DFT results

Formula  Case  Method  Remark  Result
amorphous In-Ga-Zn oxide (In:Ga:Zn = 1:3:2)  O atom (bonded to 1 In, 1 Ga and 1 Zn; 2.84 Å from the defect) at an O vacancy (charge 0; the missing O was bonded to 2 In, 1 Ga and 1 Zn; nearest metals In at 1.8 Å, Zn at 1.9 Å, In at 2.3 Å, Zn at 3.2 Å and Ga at 3.2 Å)  r²SCAN  not checked against measurements; a learned potential made the glass; includes a lasting rearrangement of the glass; with the core hole its sign may differ  O 1s BE shift (initial state only) vs. mean O BE of the defect-free film -0.34 eV; ΔEB(O 1s, initial state) with respect to the same site in the defect-free cell 0.00 eV
amorphous InGaZnO4  O atom (neighbours Zn at 1.89 Å (which has 4 O), Zn at 1.94 Å (3 O), In at 2.05 Å (4 O), Zn at 2.33 Å (5 O); 3.89 Å from the defect) at an O vacancy with one H 2.7 Å away (charge -1; as H on metal; the missing O was bonded to 1 In and 3 Zn; the metals nearest to the vacant site are In at 1.4 Å, Zn at 2.2 Å, Zn at 2.4 Å, Zn at 3.0 Å and In at 3.2 Å)  r²SCAN  not checked against measurements; a learned potential made the glass; metals trap two of the electrons, and in HSE06 such forms are almost never as stable as charge +1; includes a lasting rearrangement of the glass; without the cell's charged background, about 0.2 eV higher per unit of positive charge; with the core hole its sign may differ  O 1s BE shift (initial state only) vs. mean O BE of the defect-free film -0.67 eV; ΔEB(O 1s, initial state) with respect to the same site in the defect-free cell -0.78 eV
a-In–Ga–Zn–O with cation ratio In:Ga:Zn = 1:2:1  O atom (bonded to 2 In and 2 Zn; 2.86 Å from the defect) at an O vacancy (charge 0; the missing O was bonded to 1 In and 2 Ga; nearest metals Ga at 1.5 Å, Ga at 1.6 Å, In at 2.3 Å, Zn at 2.9 Å and Zn at 2.9 Å)  r²SCAN  not checked against measurements; a learned potential made the glass; with the core hole its sign may differ  O 1s BE shift (initial state only) vs. mean O BE of the defect-free film 0.06 eV; ΔEB(O 1s, initial state) with respect to the same site in the defect-free cell 0.15 eV
a-In–Ga–Zn–O with cation ratio In:Ga:Zn = 2:1:3  O atom (bonded to 1 In, 1 Ga and 2 Zn; 2.95 Å from the defect) at an O vacancy (charge 0; the missing O was bonded to 2 In and 1 Zn; nearest metals Zn at 1.3 Å, In at 2.1 Å, In at 2.2 Å, Ga at 2.9 Å and Ga at 3.0 Å)  r²SCAN  not checked against measurements; a learned potential made the glass; with the core hole its sign may differ  O 1s BE shift (initial state only) vs. mean O BE of the defect-free film -0.48 eV; ΔEB(O 1s, initial state) with respect to the same site in the defect-free cell -0.03 eV
amorphous In-Ga-Zn oxide (In:Ga:Zn = 4:1:1)  O atom (bonded to 2 In and 1 Zn; 3.60 Å from the defect) at interstitial H (charge -1; as H on metal; nearest metals Zn at 1.6 Å, In at 1.9 Å, Ga at 2.8 Å, In at 2.9 Å and Ga at 3.0 Å)  r²SCAN  not checked against measurements; a learned potential made the glass; usually not the lowest form at this charge; includes a lasting rearrangement of the glass; without the cell's charged background, about 0.2 eV higher per unit of positive charge; with the core hole its sign may differ  O 1s BE shift (initial state only) vs. mean O BE of the defect-free film -0.08 eV; ΔEB(O 1s, initial state) with respect to the same site in the defect-free cell 0.23 eV
a-In–Ga–Zn–O with cation ratio In:Ga:Zn = 3:2:1  O atom (bonded to 2 In and 2 Ga; 2.74 Å from the defect) at an O vacancy with two H 2.1 and 4.1 Å away (charge +2; as one H on metal and a hydroxyl; the missing O was bonded to 1 In and 2 Ga; the metals nearest to the vacant site are Ga at 2.4 Å, In at 2.5 Å, Ga at 2.6 Å, In at 3.2 Å and In at 3.3 Å)  r²SCAN  not checked against measurements; a learned potential made the glass; without the cell's charged background, about 0.2 eV higher per unit of positive charge; with the core hole its sign may differ  O 1s BE shift (initial state only) vs. mean O BE of the defect-free film 0.69 eV; ΔEB(O 1s, initial state) with respect to the same site in the defect-free cell 0.30 eV
In-Zn-O in the amorphous phase (In:Zn at. ratio 1:3)  O atom (bonded to 1 In and 3 Zn; 2.83 Å from the defect) at interstitial H (charge -1; as H on metal; nearest metals Zn at 1.7 Å, Zn at 1.8 Å, Zn at 2.4 Å, Zn at 3.0 Å and Zn at 3.3 Å)  r²SCAN  not checked against measurements; a learned potential made the glass; it may ionize in a larger cell; usually not the lowest form at this charge; without the cell's charged background, about 0.2 eV higher per unit of positive charge; with the core hole its sign may differ  O 1s BE shift (initial state only) vs. mean O BE of the defect-free film -0.55 eV; ΔEB(O 1s, initial state) with respect to the same site in the defect-free cell -0.28 eV
a-In–Ga–Zn–O with cation ratio In:Ga:Zn = 1:1:4  O atom (bonded to 1 In, 1 Ga and 2 Zn; 3.25 Å from the defect) at an O vacancy (charge +2; the missing O was bonded to 1 In, 1 Ga and 2 Zn; nearest metals Zn at 2.1 Å, Zn at 2.3 Å, Ga at 2.3 Å, In at 2.6 Å and Ga at 2.9 Å)  r²SCAN  not checked against measurements; a learned potential made the glass; without the cell's charged background, about 0.2 eV higher per unit of positive charge; with the core hole its sign may differ  O 1s BE shift (initial state only) vs. mean O BE of the defect-free film 0.56 eV; ΔEB(O 1s, initial state) with respect to the same site in the defect-free cell 0.28 eV
a-In–Ga–Zn–O with cation ratio In:Ga:Zn = 1:1:2  O atom (bonded to 1 In and 3 Zn; 3.30 Å from the defect) at an O vacancy holding two H (charge +2; as one H on metal and a hydroxyl; the missing O was bonded to 2 In and 2 Zn; nearest metals Zn at 1.9 Å, In at 2.2 Å, In at 2.5 Å, Zn at 2.6 Å and Ga at 3.3 Å)  r²SCAN  not checked against measurements; a learned potential made the glass; without the cell's charged background, about 0.2 eV higher per unit of positive charge; with the core hole its sign may differ  O 1s BE shift (initial state only) vs. mean O BE of the defect-free film 0.18 eV; ΔEB(O 1s, initial state) with respect to the same site in the defect-free cell 0.01 eV
Ga-Zn-O in the amorphous phase (Ga:Zn at. ratio 5:1)  O atom (bonded to 3 Ga; 3.56 Å from the defect) at an O vacancy holding one H (charge +1; as H on metal; the missing O was bonded to 3 Ga; nearest metals Ga at 1.9 Å, Ga at 2.0 Å, Ga at 2.3 Å, Ga at 3.4 Å and Ga at 3.4 Å)  r²SCAN  not checked against measurements; a learned potential made the glass; without the cell's charged background, about 0.2 eV higher per unit of positive charge; with the core hole its sign may differ  O 1s BE shift (initial state only) vs. mean O BE of the defect-free film -0.49 eV; ΔEB(O 1s, initial state) with respect to the same site in the defect-free cell 0.09 eV
amorphous In-Ga-Zn oxide (In:Ga:Zn = 2:3:1)  O atom (neighbours Ga at 1.94 Å (which has 3 O), Zn at 1.99 Å (4 O), In at 2.12 Å (5 O), In at 2.38 Å (4 O); 2.15 Å from the defect) at an O vacancy holding one H (charge -1; as H on metal; the missing O was bonded to 2 In and 1 Ga; nearest metals In at 1.6 Å, Ga at 2.4 Å, In at 2.4 Å, Ga at 2.8 Å and Zn at 3.1 Å)  r²SCAN  not checked against measurements; a learned potential made the glass; metals trap two of the electrons, and in HSE06 such forms are almost never as stable as charge +1; without the cell's charged background, about 0.2 eV higher per unit of positive charge; with the core hole its sign may differ  O 1s BE shift (initial state only) vs. mean O BE of the defect-free film 0.30 eV; ΔEB(O 1s, initial state) with respect to the same site in the defect-free cell -0.75 eV
a-In–Ga–Zn–O with cation ratio In:Ga:Zn = 1:4:1  O atom (bonded to 3 Ga; 2.89 Å from the defect) at an O vacancy with one H 2.6 Å away (charge -1; as H on metal; the missing O was bonded to 1 In and 2 Ga; the metals nearest to the vacant site are Ga at 1.4 Å, In at 1.9 Å, Ga at 2.1 Å, Zn at 3.1 Å and Ga at 3.4 Å)  r²SCAN  not checked against measurements; a learned potential made the glass; metals trap two of the electrons, and in HSE06 such forms are almost never as stable as charge +1; without the cell's charged background, about 0.2 eV higher per unit of positive charge; with the core hole its sign may differ  O 1s BE shift (initial state only) vs. mean O BE of the defect-free film 0.14 eV; ΔEB(O 1s, initial state) with respect to the same site in the defect-free cell -0.25 eV
Ga-Zn-O in the amorphous phase (Ga:Zn at. ratio 1:2)  O atom (bonded to 1 Ga and 2 Zn; 2.47 Å from the defect) at interstitial H (charge -1; as H on metal; nearest metals Zn at 1.6 Å, Zn at 1.7 Å, Zn at 2.0 Å, Zn at 2.7 Å and Zn at 3.4 Å)  r²SCAN  not checked against measurements; a learned potential made the glass; usually not the lowest form at this charge; without the cell's charged background, about 0.2 eV higher per unit of positive charge; with the core hole its sign may differ  O 1s BE shift (initial state only) vs. mean O BE of the defect-free film -0.70 eV; ΔEB(O 1s, initial state) with respect to the same site in the defect-free cell -0.30 eV
In-Ga-O in the amorphous phase (In:Ga at. ratio 1:1)  O atom (bonded to 1 In and 2 Ga; to 2 In and 2 Ga without the defect; 3.07 Å from the defect) at interstitial H (charge -1; as H on metal; nearest metals Ga at 1.5 Å, In at 2.3 Å, Ga at 3.2 Å, In at 3.3 Å and Ga at 3.3 Å)  r²SCAN  not checked against measurements; a learned potential made the glass; usually not the lowest form at this charge; without the cell's charged background, about 0.2 eV higher per unit of positive charge; with the core hole its sign may differ  O 1s BE shift (initial state only) vs. mean O BE of the defect-free film 0.50 eV; ΔEB(O 1s, initial state) with respect to the same site in the defect-free cell 0.03 eV
In-Zn-O in the amorphous phase (In:Zn at. ratio 1:1)  O atom (neighbours In at 2.07 Å (which has 4 O), In at 2.08 Å (5 O), In at 2.14 Å (6 O), In at 2.43 Å (6 O); 2.52 Å from the defect) at an O vacancy holding two H (charge 0; as two H on metals; the missing O was bonded to 2 In and 2 Zn; nearest metals Zn at 2.0 Å, In at 2.1 Å, Zn at 2.5 Å, In at 2.7 Å and In at 3.4 Å)  r²SCAN  not checked against measurements; a learned potential made the glass; the structure isn't a minimum in HSE06; with the core hole its sign may differ  O 1s BE shift (initial state only) vs. mean O BE of the defect-free film -0.21 eV; ΔEB(O 1s, initial state) with respect to the same site in the defect-free cell -0.72 eV
In-Ga-O in the amorphous phase (In:Ga at. ratio 2:1)  O atom (neighbours Ga at 1.86 Å (which has 4 O), In at 2.17 Å (5 O), In at 2.22 Å (7 O), In at 2.41 Å (7 O)), pristine, quenched model 4  r²SCAN  not checked against measurements; a learned potential made the glass  O 1s BE shift (initial state only) vs. mean O BE of the defect-free film -0.12 eV